At the PBEsol level, the (100) surface plane of Pb3Sn2SSe4 (I4/mmm, No. 139) (4.2 Å slab) shows a specific surface energy of 0.25 J m⁻². According to r2SCAN+SOC, the (001) surface plane of Zr2N (I41/amd, No. 141) (4.8 Å slab) has a specific surface energy of 1.71 J m⁻². According to PBEsol+D3(BJ), the (010) surface plane of Bi5Sb7 (Cm, No. 8) (6.6 Å slab) (remark: doubtful: it includes the strain energy of another functional's geometry) has a specific surface energy of 0.76 J m⁻². According to MACE-MPA-0 (machine-learned potential), the (11-20) surface of VNiGa (P63/mmc) (4.1 Å film) has a specific surface energy of 1.65 J m⁻². At the r2SCAN level, the (110) surface plane of HfSiO4 (I41/amd, No. 141) (4.6 Å slab) shows a specific surface energy of 1.53 J m⁻². According to PET-OMat-S (machine-learned potential), the (100) surface of CoAl3 (P42/mnm) (9.3 Å film) has a specific surface energy of 1.83 J m⁻². At the LDA level, the (0001) surface of Co3Si2 (P-3m1) (9.3 Å film) (remark: doubtful: it includes the strain energy of another functional's geometry) shows a specific surface energy of 2.57 J m⁻². According to r2SCAN+SOC, the (10-10) surface plane of Bi2AsTe (R-3m, No. 166) (3.9 Å slab) (remark: doubtful: it includes the strain energy of another functional's geometry) has a specific surface energy of 0.36 J m⁻². According to HSE06, the (110) surface plane of MgAg8Sn2 (C2/m, No. 12) (7.9 Å slab) (remark: doubtful: it includes the strain energy of another functional's geometry) has a specific surface energy of 0.88 J m⁻². According to PET-OMat-S (machine-learned potential), the (100) surface plane of HfNb2Si2 (P4/mbm, No. 127) (6.8 Å slab) has a specific surface energy of 2.39 J m⁻². At the N12 level, the (010) surface plane of VNiGe (P21/m, No. 11) (12.1 Å slab) (remark: doubtful: it includes the strain energy of another functional's geometry) shows a specific surface energy of 2.25 J m⁻². According to r2SCAN, the (100) surface plane of BeCd3S4 (I-42m, No. 121) (11.2 Å slab) has a specific surface energy of 1.14 J m⁻². At the r2SCAN+SOC level, the (110) surface plane of Mg3IrAu2 (P4/mmm, No. 123) (6.6 Å slab) (remark: doubtful: it includes the strain energy of another functional's geometry) shows a specific surface energy of 1.29 J m⁻². At the r2SCAN level, the (100) surface of AgInS2 (Pmn21) (10.3 Å film) shows a specific surface energy of 0.32 J m⁻². According to PET-OMAD-S (machine-learned potential), the (110) surface plane of W5Ag2 (C2/m, No. 12) (8.7 Å slab) has a specific surface energy of 2.83 J m⁻². According to rMS-RPBEl, the (010) surface plane of NbW (Cmmm, No. 65) (6.8 Å slab) has a specific surface energy of 2.90 J m⁻². In the lab, CdO (Fm-3m) shows a mean surface energy of 0.5 J/m² (rough surface enthalpy from heat of dissolution of powder, heat of solution calorimetry). At the MACE-MPA-0 (machine-learned potential) level, the (10-10) surface plane of CdO (P63/m, No. 176) (4.9 Å slab) shows a specific surface energy of 0.83 J m⁻². According to HSEsol, the (110) surface plane of Pt4NiAu (P4/mmm, No. 123) (7.8 Å slab) (remark: doubtful: it includes the strain energy of another functional's geometry) has a specific surface energy of 2.09 J m⁻². At the r2SCAN level, the (110) surface plane of MnFeCoPd (P4mm, No. 99) (7.7 Å slab) shows a specific surface energy of 1.83 J m⁻². According to HSE06, the (11-20) surface plane of EuAuAs (P63/mmc, No. 194) (8.8 Å slab) (remark: doubtful: it includes the strain energy of another functional's geometry) has a specific surface energy of 0.86 J m⁻². At the PBEsol level, the (11-20) surface plane of RhCo3Ni2 (P3m1, No. 156) (5.1 Å slab) shows a specific surface energy of 2.75 J m⁻². According to r2SCAN+D4, the (11-20) surface of KBiTe2 (R-3m) (4.5 Å film) has a specific surface energy of 0.27 J m⁻². At the MACE-MPA-0 (machine-learned potential) level, the (001) surface of HfZrCuSi4 (Cmcm) (3.7 Å film) shows a specific surface energy of 1.48 J m⁻². At the BEEF-vdW level, the (010) surface of VMoAs4 (Cm) (4.9 Å film) (remark: doubtful: it includes the strain energy of another functional's geometry) shows a specific surface energy of 1.45 J m⁻².